Computed values

* third transition state in the aqueous cleavage of the Si-N bond of Si(NH2)(OH)2-NHSiH3 (a cluster model of silicon nitride) by H3PO4 with H3O⁺, 3 further explicit waters, etchant at 1 mol/L, its parts already together, associative path; at this point: Si-N breaks: B3LYP-D4/C-PCM Si–N distance to the leaving group 2.959 Å, magnitude of the unstable-mode frequency 58 1/cm
* non-crystalline In–Ga–Zn oxide with [In]:[Ga]:[Zn] = 3:1:1, Zn atom (bonded to 4 O; 3.75 Å from the defect) at interstitial H (charge -1; as H on metal; nearest metals In at 1.8 Å, In at 2.0 Å, Ga at 3.2 Å, Zn at 3.3 Å and Ga at 3.5 Å): r²SCAN (remark: not checked against measurements; a learned potential made the glass; usually not the lowest form at this charge; without the cell's charged background, about 0.2 eV higher per unit of positive charge; with the core hole its sign may differ) Zn 1s XPS binding energy shift (initial-state approximation) referenced to the mean of all Zn sites in the defect-free film 0.19 eV, initial-state zinc 1s core-electron binding energy minus that of the same atom without the defect -0.14 eV
* gallium vacancy near the interface of HfO2 with the (0001) surface of GaN, GaN (0001) Ga-face against HfO2, interface 1, 0.9 Å into GaN, site bonded to 3 N + 1 O: HSE06 (remark: one site in one model; the defect moves or rebonds away from this site; this method missed its lab check) A_iso(14N) of the atom with the highest spin population, q = +1 26.3 MHz
* reconstructed clean m-HfO2(001) surface, subsequently with O exchanged for 2 Br (0.9 per nm²), recoil ejection of HfBr from the surface, kick along the outward normal to the group HfBr as a whole with ligands that it shared with its neighbours, which has 4 Hf-O and 1 Hf-Br bonds to the surface and whose Hf lies 1.93 Å below the highest atom, 1.06 nm² cell at 0 K, one trajectory after a recoil of 22.05 eV: r²SCAN molecular dynamics θ of ejected HfBrO2 (from the normal, on clearing the surface) 39 deg, lateral kinetic energy of HfBrO2 as it clears the surface 1.47 eV, rotational and vibrational kinetic energy of HfBrO2 on leaving the surface 0.81 eV, substrate kinetic energy as HfBrO2 escapes from the surface 2.81 eV, displacement of the most displaced slab atom as the departing HfBrO2 clears the surface 0.55 Å
* Cl-terminated α-cristobalite SiO2(101) (4.9 Cl nm⁻²), etch step (*O)3SiCl + Cl2(g) → (*O)2SiCl2 + *OCl (Cl2 breaking the Si-O back bond), 1.63 nm² surface cell: HSE06-D3(BJ)//r²SCAN+rVV10 with a ωB97M-V cluster correction (remark: not checked against measurements) binding energy of the reactant to the surface (negative if bound) -0.28 eV, product energy minus the sum of the isolated reactant energies 2.23 eV
* a free-standing (0001) film of 10 cation layers cut from wurtzite (P63mc) GaN, 2×2 cell, with 1 × (N³⁻ added on the positive face and N³⁻ taken off on the negative face) per 35 Å² cell: r²SCAN+rVV10 (remark: not checked against measurements) effective coordination number CN_eff for cation plane 7, starting from the surface with positive polarization charge 4.0, effective coordination number CN_eff for cation plane 8, starting from the surface with positive polarization charge 4.0, effective coordination number CN_eff for cation plane 9, starting from the surface with positive polarization charge 4.0, effective coordination number CN_eff for cation plane 10, starting from the surface with positive polarization charge 3.1
* one additional H atom incorporated in an amorphous Cu60Zr40 matrix, single cell, lowest-energy site, Zr neighbors at 2.07, 2.12, 2.12 and 2.14 Å, no ZPE: RPBE on rescaled r²SCAN geometries (remark: the same calculation in r2SCAN missed its lab check on diffusion barriers; a learned potential made the glass) lowest site solution energy per atom referenced to gaseous H2 -0.67 eV
* non-crystalline In–Ga–Zn oxide with [In]:[Ga]:[Zn] = 3:2:1, Zn atom (neighbours O at 2.08, 2.08, 2.09, 2.09, 2.13 and 2.47 Å; nearest metal In at 2.99 Å), pristine, quenched model 5: HSE06 ΔSCF on r²SCAN geometries (remark: not checked against measurements; a learned potential made the glass) ΔE_B(Zn 2p) with respect to the pristine-film Zn average -0.04 eV
* homogeneous gas-phase ligand metathesis Nb(CH3)3Cl2 + SiH3N(CH3)2 → Nb(N(CH3)2)(CH3)3Cl + SiH3Cl: r²SCAN-D4//ωB97X-D3(BJ) (remark: not checked against measurements) activation enthalpy at 298 K relative to the separated reactants on the singlet surface 63.2 kJ mol⁻¹
* coherent epitaxial Si0.5Ge0.5 film on Si(001), Si atom (bonded to 2 Si at 2.36 to 2.37 Å and 1 Ge at 2.56 Å; 2.0 Å from the defect's centre; 0.8 Å into the Si from the interface) at a Ge vacancy (charge 0; 0.7 Å into the Si0.5Ge0.5 from the interface) in a stack: PBEsol ΔSCF on HSE06 geometries (remark: atoms' shifts narrowly missed their lab check; one small model of the interface; includes a wider rearrangement of the stack; atoms move off their sites; the frozen core made Si's shifts 12% too large in test molecules) Si 2p CLS vs. the same atom with the defect absent -0.12 eV, initial-state contribution to the Si 2p core-level shift relative to the same atom without the defect 0.33 eV, final-state (screening) contribution to the Si 2p binding energy shift relative to the same atom in the defect-free structure -0.45 eV
* originally bare (1-102) face of alpha-Al2O3 after uptake of 0.8 HBr molecules per square nanometer, 1.22 nm² surface cell: r²SCAN+rVV10 ⟨q_Bader⟩ before modification, surface Al sites taking up 1 added Br 2.58 e, mean Bader charge of surface Al bonded to 1 added Br, after modification 2.57 e, mean d(Al–O) of intact back bonds, pre-modification, surface Al receiving 1 added Br 1.869 Å, d_bb(Al–O), mean over intact back bonds, after modification, surface Al bonded to 1 added Br 1.978 Å
* bare Si0.5Ge0.5(100) surface, buckled-dimer p(2×2) phase, etch step F2(g) → F (on 1 Ge) + F (on 1 Si) (F2 breaking its F-F bond), 1.22 nm² surface cell: rev-vdW-DF2//r²SCAN+rVV10 (remark: not checked against measurements; one random arrangement of the alloy) product energy minus the sum of the isolated reactant energies -7.53 eV
* one Nb atom filling a monovacancy 5.4 Å beneath the Cu(100) surface: RPBE on rescaled rev-vdW-DF2 geometries (remark: the same calculation in rev-vdW-DF2 missed its lab check on pure metals) ΔE_sub (Nb from Nb(s), Cu to Cu(s)) 1.07 eV
* zinc-blende InSb (F-43m), Ba on In's site: HSE06 nearest-neighbour Ba–Sb distance, charge state +1 3.23 Å, distance of the Ba atom from the lattice site, charge +1 1.52 Å
* interstitial-type H defect near the boundary of non-crystalline HfO2 on non-crystalline Al2O3, 1.1 Å from interface 1 in a-Al2O3, bonded to 1 O for q = +1 and to 1 Al + 1 Hf for q = -1: HSE06 (remark: one site in one model; its depth differs with its charge; this method missed its lab check) effective correlation energy U (negative for negative-U behavior), charge state 0 -3.31 eV
* bilayer of SnSSe (S-Sn-Se from the bottom) on SnSSe (Se-Sn-S from the bottom) in AcB CbA stacking, atomic planes listed from the bottom, A/B/C for anions and a/b/c for cations: LDA (remark: not checked against measurements) valence band edge referenced to the upper vacuum level -6.147 eV, conduction band minimum relative to the top vacuum level -5.555 eV